Calculated properties

[r²SCAN+rVV10] ferroelectric o-phase (Pca21) Hf0.5Zr0.5O2 (001) layer between two grounded W (110) contacts, 8 cation planes thick, ordered alloy, bcc W strained to fit the film, abrupt single-domain model, polarization counted from cubic fluorite, with Hf in place of all the outermost cations at its top interface, at the bottom electrode (remark: this method missed its lab check; includes any change in the interface's bonding): electron barrier change ΔΦn upon polarization switching (away from the electrode minus toward it) = -0.53 eV, screening length λ_eff = -0.039 Å
[PBEsol with a finer k-mesh on r²SCAN+rVV10 geometries] a shorted capacitor of wurtzite Al0.67Sc0.33N (0001) between Mo(110) electrodes, 8 cation planes thick, ordered alloy with zigzag chains of the rarer cation, bcc Mo strained to fit the film, abrupt single-domain model, with Pt in place of the metal of the electrode's first plane at its top interface, at the bottom electrode (remark: the same calculation in r2SCAN+rVV10 missed its lab check; an electrode reconstructed; includes any change in the interface's bonding): electron barrier change ΔΦn upon polarization switching (away from the electrode minus toward it) = -0.24 eV
[TASK on r²SCAN+rVV10 geometries] shorted capacitor of polar (Pca21) Hf0.5Zr0.5O2 (001) on Ti-ended TiN(111) and under Pd(111), 8 cation planes thick, ordered alloy, rock-salt TiN and fcc Pd strained to fit the film, abrupt single-domain model, polarization counted from cubic fluorite, at the top electrode (remark: the same calculation in r2SCAN+rVV10 missed its lab check; the top electrode is strained by up to 5.4%; includes any change in the interface's bonding): electron barrier change ΔΦn upon polarization switching (away from the electrode minus toward it) = -1.40 eV
[LDA on r²SCAN+rVV10 geometries] a shorted capacitor of wurtzite Al0.67Sc0.33N (0001) between W(110) electrodes, 8 cation planes thick, ordered alloy with zigzag chains of the rarer cation, bcc W strained to fit the film, abrupt single-domain model, with 1/3 N added for each outermost cation at its top interface, at the bottom electrode (remark: the same calculation in r2SCAN+rVV10 missed its lab check; includes any change in the interface's bonding): electron barrier change ΔΦn upon polarization switching (away from the electrode minus toward it) = -0.46 eV